DFT results

Formula	Space group	Method	Remark	Surface energy [J/m2]
Ge3SiO(10-10) surface	P3	r2SCAN	may be polar	1.2